According to PBEsol+U, melilite-type Sr₂MnSi₂O₇ has a max. atomic spin moment m_s of 4.588 μB.

According to HSE06, Ba1 Eu2 Ni1 O5 [Immm, no. 71] has a max. atomic spin moment m_s of 5.975 μB.

At the LDA (VWN) level, a slab cut parallel to the (0001) plane of Gd2 O3 (roughly 12 angstroms thick) shows a max. atomic spin moment m_s of 6.876 μB.

According to PBEsol, Cs2 F2 I4 Ru1 [I4/mmm, no. 139] has a max. atomic spin moment m_s of 1.525 μB.

At the LDA level, the (001) surface of NiBi2O6 [P42/mnm] (19.5 Å film) (remark: doubtful) shows a max. atomic spin moment m_s of 0.485 μB.

According to r2SCAN, the (001) surface of ScCrO3 [Pnma] (5.0 Å film) (remark: not the ground state) has a max. atomic spin moment m_s of 2.464 μB.

According to r2SCAN, Co substituting for Cu in La5CuBi3 [P63/mcm] (1 in 4) has a max. atomic spin moment m_s of 0.639 μB.

According to r2SCAN, the neutral Ga vacancy (V_Ga) (site 4 of 5) in Al1 Ga5 In2 P8 [P3m1, no. 156] (supercell of 48 atoms) has a max. atomic spin moment m_s of 0.418 μB.

According to rev-vdW-DF2, the (11-20) surface of Rb2NaMnH6 [P-3m1] (5.9 Å film) has a max. atomic spin moment m_s of 2.092 μB.

According to EV93, a slab cut parallel to the (001) plane of Bi1 Br1 Mn1 Se2 (roughly 13 angstroms thick) (remark: not the ground state) has a max. atomic spin moment m_s of 4.343 μB.

At the HLE17 level, a two-dimensional structure of Cr1 I1 Se1 [Pmmn, no. 59] (3 ML) shows a max. atomic spin moment m_s of 3.604 μB.

At the GAM level, Ca1 Cu3 Ge3 O12 Si1 [R3̄, no. 148] shows a max. atomic spin moment m_s of 0.541 μB and a mixing enthalpy with respect to Im3̄ CaCu₃Ge₄O₁₂ and Im3̄ CaCu₃Si₄O₁₂ of 5.955 meV atom⁻¹.

According to HISS, Br2 Co1 O3 Sb2 [P1̄, no. 2] (remark: not the ground state) has a max. atomic spin moment m_s of 2.664 μB.

According to r2SCAN, Mg1 O3 V1(110) [Cmcm, no. 63] (thickness t = 4.7 Å) has a max. atomic spin moment m_s of 0.606 μB.

According to LDA, the (101) surface of Rh4CoAl5 [P4/mmm] (11.6 Å film) has a max. atomic spin moment m_s of 0.004 μB.

At the PBEsol level, Al3 Co1 Ir1 Ni1(010) [Amm2, no. 38] (thickness t = 8.2 Å) shows a max. atomic spin moment m_s of 0.000 μB.

At the LDA+U level, CmO₂ [Fm3̄m, no. 225] shows a max. atomic spin moment m_s of 6.061 μB.

According to rMS-RPBEl, Ca1 Cr1 O7 P2 [P1̄, no. 2] (remark: not the ground state) has a max. atomic spin moment m_s of 3.726 μB.

According to PBEsol, a slab cut parallel to the (110) plane of Cu2 Hf1 In1 (around 9 angstroms thick, outermost copper swapped out for cobalt) (remark: doubtful) has a max. atomic spin moment m_s of 0.140 μB.

According to HSE06, Mo4GaTe4S4 [I-4m2] has a max. atomic spin moment m_s of 0.236 μB.

At the HSE06 level, orthorhombic YFeO₃ (remark: doubtful: the run may have ended in a false, metastable or unconverged electronic or spin state) shows a max. atomic spin moment m_s of 2.709 μB.

According to r2SCAN, Cl5 Co1 Tl3 [I4/mcm, no. 140] has a max. atomic spin moment m_s of 2.532 μB.

According to r2SCAN, Cu1 Gd3 O6(110) [P1̄, no. 2] (thickness t = 8.8 Å) has a max. atomic spin moment m_s of 6.907 μB.

According to PBEsol, Mg2 Mn1 Pd3(101̄0) [P3̄m1, no. 164] (thickness t = 3.8 Å) (remark: not the ground state; doubtful: the result may have an error that comes from the set-up or the analysis) has a max. atomic spin moment m_s of 4.093 μB.

According to mTASK, As2 Hf1 Mn1 O8 [I4̄m2, no. 119] (remark: not the ground state) has a max. atomic spin moment m_s of 4.716 μB.

According to HSEsol, Ir1 La1 O6 Sb1(112̄0) [P312, no. 149] (thickness t = 10.6 Å) has a max. atomic spin moment m_s of 0.712 μB.

According to PBEsol+SOC, Mg1 S8 V4 [F4̄3m, no. 216] has a max. atomic spin moment m_s of 1.392 μB and a maximum absolute local orbital moment of 0.014 μB.

At the r2SCAN level, F6 Na3 V1 [P2₁/c, no. 14] shows a max. atomic spin moment m_s of 1.642 μB.

According to rVV10, a sheet of HMnCl3 [P-1] (2 layers) (remark: not the ground state) has a max. atomic spin moment m_s of 4.458 μB.

According to PBEsol, Ba1 Co1 O8 Se2 [R3̄, no. 148] has a max. atomic spin moment m_s of 2.539 μB.

At the HSE06 level, Fe1 O6 Ru1 Sr1(112̄0) [P312, no. 149] (thickness t = 5.0 Å) shows a max. atomic spin moment m_s of 3.081 μB.

At the HSE06 level, the (001) surface of NaMoF6 [Fm-3m] (12.6 Å film) shows a max. atomic spin moment m_s of 0.622 μB.